Computed values

At the r²SCAN+D3(BJ) level, Bi2 Br1 I5 (P1) shows a density of 5.538 g/cm³, a mean distance to the nearest neighbour of 3.011 Å, a lattice constant a of 7.489 Å, a lattice constant b of 7.512 Å, a lattice constant c of 8.162 Å and a mean distance from Br to its 2 nearest neighbours of 2.912 Å.
According to HSE06, As3 Ge2 Mg2 Sb1 (C2) has a density of 4.290 g/cm³, a mean distance to the nearest neighbour of 2.504 Å, a lattice constant a of 12.79 Å, a lattice constant b of 6.036 Å, a lattice constant c of 6.107 Å and a β of the conventional cell of 117.5 °.
According to r²SCAN, LuPd2Au2 (C2/m) has a density of 14.79 g/cm³, a mean distance to the nearest neighbour of 2.851 Å, a lattice constant a of 9.066 Å, a lattice constant b of 4.139 Å, a lattice constant c of 6.423 Å and a β of the conventional cell of 133.3 °.
At the PBEsol level, La3 N4 Sm1 (Pm-3m) shows a density of 7.382 g/cm³, a mean distance to the nearest neighbour of 2.597 Å, a lattice constant a of 5.195 Å, a mean distance from Sm to its 6 nearest neighbours of 2.597 Å and a mean distance from La to its 6 nearest neighbours of 2.597 Å.
At the r²SCAN level, Ir1 La3 Ni2 Zn3 (P-6) shows a density of 8.438 g/cm³, a mean distance to the nearest neighbour of 2.766 Å, a lattice constant a of 7.295 Å, a lattice constant c of 3.939 Å, a mean distance from Ir to its 6 nearest neighbours of 2.933 Å and a mean distance from Ni to its 6 nearest neighbours of 2.743 Å.
According to r²SCAN, C7 N1 V8 W4 Zr4 (Fmm2) has a density of 9.037 g/cm³, a mean distance to the nearest neighbour of 2.060 Å, a lattice constant a of 8.947 Å, a lattice constant b of 9.046 Å, a lattice constant c of 14.58 Å and a mean distance from N to its 6 nearest neighbours of 2.240 Å.
According to rev-vdW-DF2, F2 Ni1 Se6 (C2/m) has a density of 4.905 g/cm³, a mean distance to the nearest neighbour of 2.151 Å, a lattice constant a of 8.333 Å, a lattice constant b of 11.60 Å, a β of the conventional cell of 106.2 ° and a mean distance from Se to its 2 nearest neighbours of 2.391 Å.
At the r²SCAN level, Cd1 Mg3 Pt6 Si2 (R3m) shows a density of 12.08 g/cm³, a mean distance to the nearest neighbour of 2.567 Å, a lattice constant a of 5.455 Å, a lattice constant c of 22.60 Å, a mean distance from Mg to its 16 nearest neighbours of 3.071 Å and a mean distance from Cd to its 16 nearest neighbours of 3.079 Å.